At the r²SCAN level, an O atom (neighbours Zn at 1.90 Å (which has 3 O), In at 2.05 Å (5 O), In at 2.23 Å (6 O); 2.97 Å from the defect) at an O vacancy (charge +1; the missing O was bonded to 1 Ga and 3 Zn; nearest metals Zn at 1.8 Å, Zn at 1.9 Å, Zn at 2.6 Å, Ga at 3.0 Å and In at 3.4 Å) in InGaZnO4 (amorphous) (remark: not checked against measurements; a learned potential made the glass; this form is never the stable one in HSE06) shows an isotropic ¹⁷O hyperfine coupling of -47.7 MHz, a principal ¹⁷O hyperfine value (smallest in size) of -31.5 MHz, a principal ¹⁷O hyperfine value (middle in size) of -32.0 MHz and a principal ¹⁷O hyperfine value (largest in size) of -79.7 MHz.